DFT results

Within PBE+U, Li2Fe3TaO8 in C2/m is found to have a formation energy of -2.26 eV atom⁻¹.
Au3AsSe4 in I-42m was studied in DFT-r2SCAN (remark: doubtful: it includes the strain energy of another functional's geometry), where its formation energy equals 0.08 eV atom⁻¹.
Within DFT-r2SCAN, W2MoTi3Si3 in I4mm is found to have a formation energy of -0.22 eV atom⁻¹.
Within DFT-PBEsol, Pd2Ge in Pnma is found to have a formation energy of -0.56 eV atom⁻¹.
Cd3Al2SnO8 in Cm was studied in r²SCAN+D3(BJ) (remark: doubtful: it includes the strain energy of another functional's geometry), where its formation energy equals -2.06 eV atom⁻¹.
LaPdGa3 in I-4m2 was studied in DFT (LDA), where its formation energy equals -0.74 eV atom⁻¹.
Zr4TiN5 in R-3m was studied in DFT (LDA) (remark: doubtful: it includes the strain energy of another functional's geometry), where its formation energy equals -2.15 eV atom⁻¹.
YScH6O6 in P-6 was studied in MACE-MPA-0 (machine-learned potential), where its formation energy equals -2.03 eV atom⁻¹.